Computed values

With r2SCAN, we obtain for TbAgPd6O8 (Pm-3) a density of 8.89 g/cm³ and an energy above competing phases of 17 meV/atom.
With r2SCAN, we obtain for a tetragonal Hf2Pd(001) slab (I4/mmm, No. 139) a work function of 4.4 eV.
With Boltzmann equation in r2SCAN, we obtain for monoclinic ordered Sr0.5Ca0.5O2 (C2, No. 5) a share of the lattice thermal conductivity that is tunnelling between modes in r2SCAN at 300 K of 3.65 %, a ratio of the best direction's lattice thermal conductivity to the worst's at 300 K by the Boltzmann equation in r2SCAN of 1.22, a lattice thermal conductivity in its worst direction at 300 K by the Boltzmann equation in r2SCAN of 4.94 W/(m K), a mean width of the phonons, as a share of their frequency, in r2SCAN at 300 K of 2.0 % and a mean lattice thermal conductivity at 300 K by the Boltzmann equation in r2SCAN of 5.50 W/(m K).
With Boltzmann equation in r2SCAN, we obtain for spinel CoCr2O4 (Fd-3m) a share of the lattice thermal conductivity that is tunnelling between modes at 300 K by the Boltzmann equation in r2SCAN of 1.21 % and a mean width of the phonons, as a share of their frequency, at 300 K by the Boltzmann equation in r2SCAN of 0.48 %.
Calculations on cubic PaPt2Al (Fm-3m, No. 225) with r2SCAN yield a formation energy of -0.9 eV/atom.
Calculations on Na3AgSn2O6 (C2/m) with r2SCANh yield a static dielectric constant of 10.
When La2CuO4 (Cmce) is measured, the density is 7.03 g/cm³ (single crystal, annealed in N2). Calculations on orthorhombic lanthanum copper oxide (Cmce, No. 64) with r2SCAN+U yield a density of 7.03 g/cm³ and an energy above competing phases of 22 meV/atom.
With r2SCAN, we obtain for tetragonal Cu2BeSiTe4 (I-42m, No. 121) a density of 5.58 g/cm³, an energy above competing phases of 35 meV/atom and a cohesive energy of 3.35 eV/atom.
Experiment gives Ga2O3 (R-3c) a band gap of 5.1 eV (α, corundum). Calculations on α-gallium sesquioxide with PBE0 yield a calculated band gap of 5.4 eV.
Calculations on a tetragonal pentavanadium trisilicide(112) slab (I4/mcm, No. 140) with r2SCAN yield a work function of 4.0 eV.
With r2SCAN, intrinsic part, bands filled at 300 K, we obtain for ZrNiAl-type YPdAl a spin Hall conductivity in r2SCAN with the spin along its own flow of 54 ħ/e S/cm and a spin Hall conductivity in r2SCAN of 314 ħ/e S/cm.
Calculations on a monoclinic diphosphorus pentaselenide(011) slab (P21/c, No. 14) with r2SCAN+rVV10 yield a surface energy of 0.2 J/m2.
With DD-r2SCANH with spin-orbit coupling, we obtain for elpasolite Cs2KInF6 (Fm-3m) a calculated band gap of 11.2 eV.
Calculations on CdZn2S3 (Fdd2) with r2SCANh yield a calculated band gap of 2.8 eV.
Calculations on the (101) surface of Ca2IrO5 (Pnma) with r2SCAN (remark: perhaps lowered by a distortion) yield a surface energy of 0.9 J/m2.
Calculations on scheelite calcium wolframate (temperature: 300, mass of: Ca, mass: 87.6) with Boltzmann equation in r2SCAN+U, with Ca's mass set to 87.6 yield a share of the lattice thermal conductivity that is tunnelling between modes at 300 K by the Boltzmann equation in r2SCAN+U, with one element's mass changed of 11.94 %, a share of the heat-carrying phonons' scattering that is by four-phonon collisions at 300 K by the Boltzmann equation in r2SCAN+U, with one element's mass changed of 4.8 %, a free path beyond which half of the heat is carried at 300 K by the Boltzmann equation in r2SCAN+U, with one element's mass changed of 7.9 nm, a lattice thermal conductivity along a at 300 K by the Boltzmann equation in r2SCAN+U, with one element's mass changed of 2.81 W/(m K), a lattice thermal conductivity along b at 300 K by the Boltzmann equation in r2SCAN+U, with one element's mass changed of 2.81 W/(m K) and a lattice thermal conductivity along c at 300 K by the Boltzmann equation in r2SCAN+U, with one element's mass changed of 2.65 W/(m K).
Calculations on tetragonal Na4IrO5 (I4, No. 79) with r2SCAN yield a shear modulus of 34 GPa and a Young's modulus of 83 GPa.
With r2SCAN, we obtain for orthorhombic ScHf2Sb (Cmcm, No. 63) a shear modulus of 50 GPa and a Young's modulus of 128 GPa.
With Meep, on r2SCAN, we obtain for tetragonal HoFeCoGe2 (I-4m2, No. 119) a wire-grid extinction ratio at 365 nm of 27.2 dB and a wire-grid transmittance at 365 nm of 65 %.
With r2SCAN with the coupling to phonons, we obtain for orthorhombic Sc3RuB7 (Cmcm, No. 63) a Sommerfeld coefficient γ in r2SCAN of 10.92 mJ/(mol K²).
Calculations on Lu5Se4 (R-3m) with r2SCAN yield a volume of 23 Å³/atom.
With r2SCAN, we obtain for the (110) surface of La2InO (Cmcm) a work function of 2.5 eV.
With r2SCAN, we obtain for a trigonal Mg6Se5S(0001) slab (P31m, No. 157) a surface energy of 0.7 J/m2.
With Meep, on r2SCAN+U with the gap of HSE06, we obtain for monoclinic Ca3FeMoO7 (Cm, No. 8) a wire-grid extinction ratio at 248 nm of 22.8 dB and a wire-grid transmittance at 248 nm of 48 %.